## low quartz (silica), substitutional Te impurity at the O site, charge +1, spin 1/2, about C1 symmetry, nucleus: O with 2 Si at 1.63 Å, 3.11 Å from the atom with the most spin
HSE06 hybrid DFT results
p contribution to the site's PAW-sphere spin magnetisation: 0.024 electrons

## monoclinic zirconium dioxide (P21/c), substitutional Sn impurity at the Zr site, charge -1, spin 1/2, about C1 symmetry, nucleus: O with 3 Zr at 2.13 to 2.21 Å and 1 Sn at 2.32 Å, 2.32 Å from the atom with the most spin
HSE06 hybrid DFT results
remark: this charge is never the stable one
p contribution to the site's PAW-sphere spin magnetisation: 0.055 electrons

## beta-gallium(III) oxide (C2/m), complex of the O vacancy and a substitutional C impurity at the O site, charge -1, spin 1/2, on the O site with 3 Ga at a mean 1.91 Å and the O site with 4 Ga at a mean 2.01 Å, about Cs symmetry, nucleus: O with 3 Ga at 1.83 to 1.93 Å, 1.86 Å from the atom with the most spin, mean of 2 alike
HSE06 hybrid DFT results
remark: this charge is never the stable one
p contribution to the site's PAW-sphere spin magnetisation: 0.051 electrons

## α-aluminum oxide, complex of the O vacancy and a substitutional Hf impurity at the Al site, charge -2, spin 1/2, about C1 symmetry, nucleus: O with 4 Al at 1.86 to 2.03 Å, 3.39 Å from the atom with the most spin
HSE06 hybrid DFT results
p contribution to the site's PAW-sphere spin magnetisation: 0.022 electrons